Computed values

compound  symmetry  method  result
La2P7Ru12  P-6  r2SCAN  lanthanum 5d occupation number per atom 2.3; La 5d-band center vs. EF (occupied states) -2.94 eV; lanthanum 4f occupation number per atom 0.2; La 4f-band center vs. EF (occupied states) -1.89 eV; ruthenium 4d occupation number per atom 7.3; Ru 4d-band center vs. EF (occupied states) -2.71 eV
Li3InN2  Ia-3  r2SCAN  indium 5s occupation number per atom 0.8; VBM-referenced center of mass of the occupied In 5s partial DOS -6.11 eV; indium 5p occupation number per atom 1.3; VBM-referenced center of mass of the occupied In 5p partial DOS -3.73 eV; nitrogen 2p occupation number per atom 4.6; VBM-referenced center of mass of the occupied N 2p partial DOS -1.68 eV
Ga3La3Pt  Imm2  r2SCAN  lanthanum 5d occupation number per atom 2.0; La 5d-band center vs. EF (occupied states) -1.76 eV; lanthanum 4f occupation number per atom 0.1; La 4f-band center vs. EF (occupied states) -1.39 eV; platinum 5d occupation number per atom 8.9; Pt 5d-band center vs. EF (occupied states) -3.53 eV
InMnTa6  Pm-3  r2SCAN  indium 5p occupation number per atom 2.5; In 5p-band center vs. EF (occupied states) -3.34 eV
AgPd7Se2  I4/mmm  r2SCAN  palladium 4d occupation number per atom 9.3; Pd 4d-band center vs. EF (occupied states) -2.67 eV; silver 4d occupation number per atom 9.9; Ag 4d-band center vs. EF (occupied states) -4.07 eV; selenium 4p occupation number per atom 4.2; Se 4p-band center vs. EF (occupied states) -5.65 eV
B2InRu5Y2  P4/mbm  r2SCAN  yttrium 4d occupation number per atom 2.0; Y 4d-band center vs. EF (occupied states) -2.42 eV; ruthenium 4d occupation number per atom 7.3; Ru 4d-band center vs. EF (occupied states) -2.08 eV; indium 5s occupation number per atom 1.0; In 5s-band center vs. EF (occupied states) -6.19 eV
Ba5I3P5  C2/m  r2SCAN+rVV10  barium 5p occupation number per atom 6.0; Ba 5p-band center vs. EF (occupied states) -13.79 eV; phosphorus 3p occupation number per atom 4.2; iodine 5p occupation number per atom 5.7; I 5p-band center vs. EF (occupied states) -3.61 eV
Cu6Pt5  P1  r2SCAN  platinum 5d occupation number per atom 9.1; Pt 5d-band center vs. EF (occupied states) -3.22 eV; copper 3d occupation number per atom 9.7; Cu 3d-band center vs. EF (occupied states) -2.47 eV
H3LuO3  R-3  r2SCAN  lutetium 5d occupation number per atom 1.1; VBM-referenced center of mass of the occupied Lu 5d partial DOS -2.70 eV; lutetium 4f occupation number per atom 14; VBM-referenced center of mass of the occupied Lu 4f partial DOS -1.23 eV; oxygen 2p occupation number per atom 5.0; VBM-referenced center of mass of the occupied O 2p partial DOS -2.33 eV
C16H20INO2  P-1  r2SCAN+rVV10  nitrogen 2p occupation number per atom 2.6; VBM-referenced center of mass of the occupied N 2p partial DOS -6.45 eV; iodine 5p occupation number per atom 5.7; VBM-referenced center of mass of the occupied I 5p partial DOS -0.61 eV
In3La3Ni2  C2/m  r2SCAN  lanthanum 5d occupation number per atom 2.2; La 5d-band center vs. EF (occupied states) -2.07 eV; lanthanum 4f occupation number per atom 0.2; La 4f-band center vs. EF (occupied states) -1.42 eV; nickel 3d occupation number per atom 8.9; Ni 3d-band center vs. EF (occupied states) -1.99 eV
As2Ba6P  P21/c  r2SCAN+rVV10  barium 5p occupation number per atom 6.0; Ba 5p-band center vs. EF (occupied states) -14.25 eV; arsenic 4s occupation number per atom 1.8; As 4s-band center vs. EF (occupied states) -9.77 eV; arsenic 4p occupation number per atom 5.0; As 4p-band center vs. EF (occupied states) -1.83 eV
B6Ni21Sn2  Fm-3m  r2SCAN  nickel 3d occupation number per atom 8.8; Ni 3d-band center vs. EF (occupied states) -2.19 eV; tin 5s occupation number per atom 1.4; Sn 5s-band center vs. EF (occupied states) -8.84 eV; tin 5p occupation number per atom 3.0; Sn 5p-band center vs. EF (occupied states) -4.56 eV
CaZr4O9  C2/m  r2SCAN  zirconium 4d occupation number per atom 1.7; VBM-referenced center of mass of the occupied Zr 4d partial DOS -3.11 eV; oxygen 2p occupation number per atom 5.0; VBM-referenced center of mass of the occupied O 2p partial DOS -2.09 eV
Li4Co3Sn3Sb2O16  Cm  r2SCAN+U  cobalt 3d occupation number per atom 7.2; VBM-referenced center of mass of the occupied Co 3d partial DOS -2.76 eV; tin 5s occupation number per atom 0.6; VBM-referenced center of mass of the occupied Sn 5s partial DOS -7.72 eV; tin 5p occupation number per atom 0.9; VBM-referenced center of mass of the occupied Sn 5p partial DOS -5.39 eV
BaCmF5  C2/c  r2SCAN  barium 5p occupation number per atom 5.9; VBM-referenced center of mass of the occupied Ba 5p partial DOS -10.48 eV; number of electrons in occupied 6d states per curium atom 0.9; occupied Cm 6d band center relative to the VBM -4.08 eV; number of electrons in occupied 5f states per curium atom 7.1; occupied Cm 5f band center relative to the VBM -0.28 eV
Al2Ce3I2  C2/m  r2SCAN+rVV10  iodine 5p occupation number per atom 5.2; I 5p-band center vs. EF (occupied states) -4.79 eV
CoLa6Zn2  P-62m  r2SCAN  zinc 3d occupation number per atom 9.9; Zn 3d-band center vs. EF (occupied states) -7.05 eV
AgAuHfTi  P4mm  r2SCAN  gold 5d occupation number per atom 9.5; Au 5d-band center vs. EF (occupied states) -5.31 eV
La8Sn5S  I-4  r2SCAN  lanthanum 5d occupation number per atom 2.0; La 5d-band center vs. EF (occupied states) -1.90 eV; lanthanum 4f occupation number per atom 0.1; La 4f-band center vs. EF (occupied states) -1.32 eV; tin 5s occupation number per atom 1.3; Sn 5s-band center vs. EF (occupied states) -6.96 eV
TlCu2TaS4  Ama2  r2SCAN  sulfur 3p occupation number per atom 4.6; VBM-referenced center of mass of the occupied S 3p partial DOS -3.20 eV
CH3EuO7S  P41  r2SCAN+rVV10  carbon 2p occupation number per atom 1.9; VBM-referenced center of mass of the occupied C 2p partial DOS -5.81 eV; sulfur 3p occupation number per atom 1.2; VBM-referenced center of mass of the occupied S 3p partial DOS -6.14 eV; oxygen 2p occupation number per atom 4.8; VBM-referenced center of mass of the occupied O 2p partial DOS -3.00 eV
GaPd2Pt6  P42/mnm  r2SCAN  gallium 4p occupation number per atom 2.2; Ga 4p-band center vs. EF (occupied states) -4.62 eV
Sn4SbTeSe2  P2/m  r2SCAN+rVV10  tin 5s occupation number per atom 1.8; Sn 5s-band center vs. EF (occupied states) -6.24 eV; tin 5p occupation number per atom 2.0; antimony 5s occupation number per atom 1.6; Sb 5s-band center vs. EF (occupied states) -9.12 eV; antimony 5p occupation number per atom 3.5
CaYCuTeSe2  Cmcm  r2SCAN+rVV10  yttrium 4d occupation number per atom 1.9; copper 3d occupation number per atom 9.8; VBM-referenced center of mass of the occupied Cu 3d partial DOS -2.39 eV; tellurium 5s occupation number per atom 1.8; VBM-referenced center of mass of the occupied Te 5s partial DOS -11.33 eV; tellurium 5p occupation number per atom 4.9
LaO3Y  P21/m  r2SCAN  oxygen 2p occupation number per atom 4.8; VBM-referenced center of mass of the occupied O 2p partial DOS -1.33 eV
Pt2RhTe6  P-31m  r2SCAN+rVV10  tellurium 5p occupation number per atom 4.1; Te 5p-band center vs. EF (occupied states) -3.60 eV
YCuSnTe3  P21/m  r2SCAN+rVV10  yttrium 4d occupation number per atom 2.0; copper 3d occupation number per atom 9.8; VBM-referenced center of mass of the occupied Cu 3d partial DOS -2.29 eV; tin 5s occupation number per atom 1.9; VBM-referenced center of mass of the occupied Sn 5s partial DOS -6.25 eV; tin 5p occupation number per atom 1.8
Al3AuLa2Pt4  P-4m2  r2SCAN  gold 5d occupation number per atom 9.6; Au 5d-band center vs. EF (occupied states) -4.91 eV; aluminum 3p occupation number per atom 2.1; Al 3p-band center vs. EF (occupied states) -3.46 eV
RhTa2Ti  P4mm  r2SCAN  titanium 3d occupation number per atom 2.8; Ti 3d-band center vs. EF (occupied states) -1.71 eV; tantalum 5d occupation number per atom 4.0; Ta 5d-band center vs. EF (occupied states) -2.28 eV; rhodium 4d occupation number per atom 8.3; Rh 4d-band center vs. EF (occupied states) -3.43 eV
C8H5CrNO3  P21/c  r2SCAN+rVV10  nitrogen 2p occupation number per atom 3.6; VBM-referenced center of mass of the occupied N 2p partial DOS -4.49 eV; hydrogen 1s occupation number per atom 0.7; VBM-referenced center of mass of the occupied H 1s partial DOS -6.83 eV; chromium 3d occupation number per atom 5.2; VBM-referenced center of mass of the occupied Cr 3d partial DOS -1.33 eV
MgInGaS4  I-4  r2SCAN  indium 5s occupation number per atom 0.9; VBM-referenced center of mass of the occupied In 5s partial DOS -5.85 eV; indium 5p occupation number per atom 1.5; gallium 4s occupation number per atom 0.9; VBM-referenced center of mass of the occupied Ga 4s partial DOS -7.17 eV; gallium 4p occupation number per atom 1.7